Computed values

PET-OMat-S (machine-learned potential) run on CuAlSiSe4 (I-4), +1.5% biaxial strain in the (001) plane finished: lowest zone-center optical phonon frequency (negative if imaginary) = 70.49 cm^-1
PET-OMAD-S (machine-learned potential) run on trigonal Cu₄S₃Se (P3m1, #156) finished: lowest zone-center optical phonon frequency (negative if imaginary) = 42.57 cm^-1